scandium-doped Hf0.5Zr0.5O2 in the polar Pca2_1 phase, Sc on 12.5% of cation sites with compensating V_O on 3.12% of O sites ((001) epitaxial film, biaxial strain of 0%, alloy modelled by one Hf14Zr14Sc4O62 SQS, spatially uniform switching where the spacer layers turn polar and the polar layers turn into spacers) was studied in r2SCAN+rVV10 (remark: this method missed its lab check; real films switch at far lower fields), where its intrinsic Ec from the steepest slope of the path (forward) equals 6.1 MV/cm and its intrinsic coercive field from max. dE/dP along the path, backward switching equals 4.5 MV/cm.

Within rev-vdW-DF2, the reaction HI* → H* + I* on Mo(110) precovered with 1.1 PhMe per nm² (A = 1.75 nm²) (remark: this method missed its lab check on clean surfaces' barriers; the clean surface was searched harder than the layer; the clean surface's cell may differ in width; the clean surface's value is doubtful) is found to have a transition-state destabilisation relative to the clean surface, both energies referenced to the gas (positive = less stable) of 0.08 eV.

Within DFT (LDA), wurtzite ZnO with Na on 25% of the cation sites and B on 25% of the cation sites (stress-free, one quasi-random Zn24Na12B12O48 cell, single domain) (remark: not checked against measurements) is found to have a stress-form piezoelectric constant (e33) of 0.96 C/m2, a stress-form piezoelectric constant (e31) of -0.30 C/m2, a stress-form piezoelectric constant (e15) of -0.38 C/m2 and a piezoelectric stress constant e31,f of a clamped thin film of -0.85 C/m2.

Within r2SCAN molecular dynamics, one impact of a neutral 25 eV Ar atom on Ge(100)-(2×1), with one Cl on each dimer atom (incident along the normal, aimed at a point 0.1 Å from the highest Ge atom, on a line that passes 0.70 Å from Cl 2.0 Å above the top and 0.10 Å from Ge at the top, slab at 0 K, depths below the host's highest atom, negative above it) (remark: one trajectory, not a mean) is found to have a potential energy change ΔV at 41.6 fs along the trajectory of 1.98 eV, a potential energy change ΔV at 57 fs along the trajectory of 5.57 eV, a potential energy change ΔV at 92.3 fs along the trajectory of 9.16 eV, a potential energy change ΔV at 128.6 fs along the trajectory of 14.35 eV, a potential energy change ΔV at 209.6 fs along the trajectory of 16.07 eV and a potential energy change ΔV at 251.6 fs along the trajectory of 15.13 eV.

Within PBEsol on rescaled r2SCAN geometries, an added oxygen atom in amorphous Ta39Al14N47 (avg. over cells, w/o ZPE) (remark: not checked against measurements; a most stable site has a host atom moved to another place, and a lower one may have been missed; a lower path may have been missed; an unconverged hop may be higher; the glass itself settled at a site, which makes this unsure; for H in metallic glasses such barriers are mostly above the measured ones; a learned potential made the glass) is found to have an energy barrier to diffusion E_diff of 2.36 eV.

Within LAK on r2SCAN geometries, an O atom (bonded to 3 Ga; 3.21 Å from the defect) at an O vacancy (charge +2; the missing O was bonded to 3 Ga; nearest metals Ga at 1.4 Å, Ga at 2.0 Å, Ga at 2.3 Å, Ga at 2.7 Å and Ga at 3.3 Å) in a-Ga2O3 (remark: such values missed their lab check; a learned potential made the glass) is found to have a NQCC C_Q for ¹⁷O of 4.40 MHz.

Within transition-state theory on PBEsol, a single Co adatom at a close-packed step of Ta(110) (remark: the same calculation in r2SCAN+rVV10 missed its lab check on barriers; functionals disagree on its spin) is found to have a terrace diffusion hop rate per path at 25 °C of 520 s⁻¹, a terrace diffusion hop rate per path at 100 °C of 45000 s⁻¹, a terrace diffusion hop rate per path at 250 °C of 7.1e+06 s⁻¹ and a terrace diffusion hop rate per path at 400 °C of 1.2e+08 s⁻¹.

Within r2SCAN+rVV10, an O atom (in C5H9O2; bonded to C, and to Si of the surface; accepting an H bond from O) of reacted acetylacetone (enol) (turned into C5H9O2 (with H from the slab, on Si)) on α-cristobalite SiO2(101) with 4.9 Si-H per nm² (coverage 0.61 per nm²) (remark: other products may be lower) is found to have an O-C bond distance of 1.46 Å, a length of the O-Si bond to the substrate of 1.62 Å, a r(H···A) as hydrogen-bond acceptor from O–H of 1.87 Å and a height z (z = 0 at the top heavy atom of the adsorbate-free surface) of 1.0 Å.

Within G0W0@ωB97X-D3(BJ)//ωB97X-D3(BJ), gaseous Zr(NMe2)3(O2CH) (name: tris(dimethylamido)(formato)zirconium) (remark: not checked against measurements) is found to have a binding energy of occupied level 13 counted down from the HOMO, degenerate levels counted once of 15.5 eV, a binding energy of occupied level 14 counted down from the HOMO, degenerate levels counted once of 15.8 eV, a binding energy of occupied level 15 counted down from the HOMO, degenerate levels counted once of 16.0 eV, a binding energy of occupied level 16 counted down from the HOMO, degenerate levels counted once of 16.8 eV, a binding energy of occupied level 17 counted down from the HOMO, degenerate levels counted once of 19.7 eV and a binding energy of occupied level 18 counted down from the HOMO, degenerate levels counted once of 19.9 eV.

Cobalt replacing carbon at the Shockley partial of 90° character in cubic C in #227 (Burgers vector 1/6⟨112⟩, line along ⟨110⟩, glide plane (111), core structure: glide set, with the double-period reconstruction, one defect per 10.1 Å of line) was studied in DFT (r2SCAN) (remark: this method missed its lab check in Si), where its binding energy to the dislocation (positive = attractive) at a Fermi level 0.01 eV above the VBM equals 2.01 eV and its binding energy to the dislocation (positive = attractive) at a Fermi level 3.88 eV above the VBM equals 5.05 eV.

erbium-doped HfO2 in the polar Pca2_1 phase, Er on 6.25% of cation sites with compensating V_O on 1.56% of O sites (in-plane cell vectors of the polar phase's (001) plane scaled by +2% biaxial strain, own orientation of lowest energy, one special quasi-random Hf30Er2O63 cell) was studied in HSE06 on r2SCAN+rVV10 geometries (remark: not checked against measurements), where its energy difference from the polar Pca2_1 film, E − E_film(Pca2_1) equals -11.9 meV per formula unit.

An N atom (in C2H6N; bonded to 2 C, and to Ga of the surface) of the adsorbed product of the step Ti(NMe2)4 → Ti(NMe2)3* + NMe2* on bare GaAs(110) (coverage 0.74 per nm²) was studied in r2SCAN ΔSCF on r2SCAN+rVV10 geometries (remark: its lab check passed, but had no case like this; the product may have lower forms), where its N 1s BE (vs. E_vac of the adsorbate-free surface, one-point calibration to experiment) equals 402.25 eV.

Within HSE06 on r2SCAN geometries, an In atom (bonded to 6 O at 2.12 to 2.48 Å) in In-Ga-O in the amorphous phase (In:Ga at. ratio 2:1) (quenched sample no. 5, free of defects) (remark: such values missed their lab check, which had only other elements; a learned potential made the glass) is found to have a ¹¹⁵In quadrupolar coupling constant C_Q of 272 MHz.

Within r2SCAN ΔSCF on r2SCAN+rVV10 geometries, a Ru atom (in a molecule with no bond to the surface; bonded to 10 C) of intact adsorbed (2,4-dimethylpentadienyl)(ethylcyclopentadienyl)ruthenium on hydroxylated α-Al2O3(0001), with 15.3 bridging OH per nm² (coverage 0.73 per nm²) (remark: not checked against measurements; less sure for a transition metal in a compound) is found to have a core-level Ru 3d5/2 binding-energy shift (relative to Ru bonded to 10 C in gaseous Ru(EtCp)(dmpd)) of -0.81 eV, an initial-state part of the Ru 3d5/2 shift (relative to Ru bonded to 10 C in gaseous Ru(EtCp)(dmpd)) of -0.15 eV and a final-state (screening) part of the Ru 3d5/2 shift (relative to Ru bonded to 10 C in gaseous Ru(EtCp)(dmpd)) of -0.66 eV.

the breaking of the Si-O bond by H2O attack on Si(CH3)(OH)2-OSiH3 (a molecular model of low-k organosilicate) in aqueous media (microsolvated by 4 additional waters, in pure water, associative channel) was studied in r2SCAN-D4/SMD//B3LYP-D4 (remark: this method missed its lab check; the change with temperature is unreliable), where its per-bond log10 TST rate (rate in s⁻¹) in water alone at T = 80 °C equals -1.8 and its per-bond log10 TST rate (rate in s⁻¹) in water alone at T = 160 °C equals -1.0.

Within ωB97M-V/SMD//B3LYP-D4, the third transition state in the aqueous cleavage of the Si-Si bond of SiH(OH)-Si on an edge of a ten-atom cage cut from silicon and capped with H, as on a (100) face (a cluster model of silicon) by water (helped by H3PO4) (3 further explicit waters, etchant at 1 mol/L, associative path; at this point: 2 H transfers) is found to have an IAO partial charge of the central Si of 1.24 e and an IAO charge on the leaving Si of -0.23 e.